HSE06 gives CrSe3 (space group P21/c) a computed monolayer band gap of 1.71 eV.
r²SCAN with HSE06 band edges gives Ni at the Hf position in tetragonal hafnium oxide (remark: further charges may be stable) a zero-phonon line for electron capture in charge state -1 of 4.25 eV, a reorganisation energy λ for electron capture by a centre of charge -1 of 0.94 eV, an average phonon energy ⟨ħω⟩ for electron trapping at a defect of charge -1 of 56 meV, a classical electron capture barrier for charge state -1 of 2.90 eV, a peak photon energy emitted if electron capture by the -1 charge state is radiative of 3.30 eV and a full width at half maximum of the emission band at 300 K for electron capture at charge -1 of 0.61 eV.
r²SCAN with HSE06 band edges gives Na on Mg's site in Na6MgS4 (space group P63mc) a N_unpaired (q = +1) of 0.00, a N_unpaired (q = 0) of 1 and a N_unpaired (q = -1) of 0.00.
r²SCAN+rVV10 predicts that wurtzite magnesium telluride (space group No. 186) has a nearest-neighbour Mg–Te distance of 2.79 Å.
DD-RSH-CAM predicts that a Hf interstitial in Hf2TiS6 (space group No. 12) (remark: further charges may be stable) has a (3+/4+) charge transition level above the VBM of 1.44 eV, a (3+/4+) charge transition level below the CBM of 0.08 eV, a (2+/3+) charge transition level above the VBM of 1.47 eV, a (2+/3+) charge transition level below the CBM of 0.04 eV, a (+/2+) charge transition level above the VBM of 1.50 eV and a (+/2+) charge transition level below the CBM of 0.02 eV.
r²SCAN with HSE06 band edges gives Al on Zn's site in ZnInPS (space group R3m) (in the growth that favours it most) a formation energy in the +1 charge state with the Fermi level at the valence band maximum of -0.75 eV and a formation energy in the 0 charge state with the Fermi level at the valence band maximum of 0.93 eV.
r2SCAN predicts that a dilute Rh solute in Ta3GaC2 (space group P63/mmc) (remark: it replaces Ga) has a ΔH_soln (at solute saturation) of 1.86 eV and a ΔV on adding the solute of 2.3 Å³ per solute atom.
r²SCAN+rVV10 with HSE06 band edges predicts that Y at the Cd position in greenockite (cadmium sulfide) (remark: further charges may be stable) has a (0/+) charge transition level above the VBM of 2.20 eV and a (0/+) charge transition level below the CBM of 0.03 eV.
r²SCAN+U predicts that a neutral vacant O site in VSiO(PO4)2 (space group No. 130) (site 4c at 0.25 0.25 0.45, O-rich) has an E_f of 2.2 eV.
r2SCAN gives the (1 0 1) surface plane of DyNiSb2 (space group No. 129) (Sb termination above NiSb) an outward relaxation of surface Sb atoms relative to the slab center of 0.17 Å.
r²SCAN+rVV10 gives the (01-12) surface plane of Rb3Au3Sb2 (space group No. 166) (half a layer of RbAu termination above Rb) a mean tensile surface stress (τ_11 + τ_22)/2 of 0.0 N/m.
r2SCAN predicts that the (100) surface of OsSbS (space group P21/c) (ending in S over Os, from the bulk band edges) has a VBM depth below vacuum of 5.1 eV.
r²SCAN with HSE06 band edges gives F at the O position in AgSnO(AsO4) (space group No. 15) (site 4e at 0 0.08 0.25) a (0/+) charge transition level above the VBM of 2.25 eV and a (0/+) charge transition level below the CBM of 0.04 eV.
r²SCAN+rVV10 with HSE06 band edges predicts that a vacant B site in Na2B12I12 (space group No. 2) (site 2i at 0.31 0.52 0.04) has a zero-phonon line for electron capture in charge state 0 of 1.36 eV, a reorganisation energy λ for electron capture by a centre of charge 0 of 0.78 eV, an average phonon energy ⟨ħω⟩ for electron trapping at a defect of charge 0 of 18 meV, a classical electron capture barrier for charge state 0 of 0.11 eV, a peak photon energy emitted if electron capture by the 0 charge state is radiative of 0.59 eV and a full width at half maximum of the emission band at 300 K for electron capture at charge 0 of 0.48 eV.
r²SCAN with HSE06 band edges gives Br at the S position in pyrite-type CdS2 a N_unpaired (q = +1) of 0.00, a N_unpaired (q = 0) of 1 and a N_unpaired (q = -1) of 0.00.
r2SCAN predicts that CoCu3Al4 (space group No. 123) has a net magnetic moment μ of 0.0 Bohr magnetons per atom.
r2SCAN gives the (001) surface of Cu2HgSiSe4 (space group I-42m) (ending in half a plane of Cu over 2 Se, from the bulk band edges) a VBM depth below vacuum of 4.8 eV.
r2SCAN predicts that the (0 0 1) surface plane of SrSn4 (space group No. 63) (Sn termination above SrSn) has an electron work function of 3.9 eV.
r2SCAN predicts that orthorhombic lanthanum indate (space group No. 62) has a formation energy per atom of -2.8 eV atom⁻¹.
r2SCAN predicts that the (10-10) surface plane of Bi3(TeO6)(BO3) (space group No. 173) (2 O termination above O) has a surface energy σ of 0.9 J m-2.
r²SCAN+rVV10 predicts that the (001) surface of Ca5Bi3O (space group I4/mcm) (ending in 2 Ca over BiO) has an electron work function of 3.1 eV.
r2SCAN predicts that the (100) surface of Ba2GaSn3 (space group Cm) (ending in Ba over Ga and, on the other side, ending in Ba over Sn) has an average surface energy of 0.74 J m-2 and an average tensile surface stress (τ_11 + τ_22)/2 of 0.2 N/m.
r2SCAN gives the (1 0 0) surface plane of BiInTaO6 (space group No. 102) (O termination above 2 O) an outward relaxation of surface O atoms relative to the slab center of -0.05 Å.
r²SCAN with HSE06 band edges gives Li at the Be position in orthorhombic beryllium silicon nitride (space group No. 33) (remark: further charges may be stable) a full width at half maximum of the emission band at 300 K for electron capture at charge 0 of 0.69 eV.